Formula, Space group, Theory, net spin moment [Bohr magnetons per atom]
Ge₄Se, Immm, HSE06, 0.00
Be₃AgCu₄, P4/mmm, r2SCAN, 0.00
ScSbS3, R3m, vdW-DF-cx, 0.00
Sn₂ZnTeO₈, C2/m, SCAN, 0.00
NaCd4O4, I4/m, PBEsol, 0.00
Be₄Si₁₁H₂₁, P1̄, r2SCAN, 0.00
MgGeTeO₆, P4₂nm, HSE06, 0.00
Mo₆Li₂N₉H, P3m1, r2SCAN, 0.00
Co₂ZnSe₄, C2/m, r2SCAN+rVV10, 0.00
ordered AgIn₀.₅Ga₀.₅TeSe, P1, r2SCAN, 0.00
Te₄O₉, R3̄, HSE06+D3, 0.00
ordered Na₀.₅Li₀.₅N, Pnma, r2SCAN, 0.00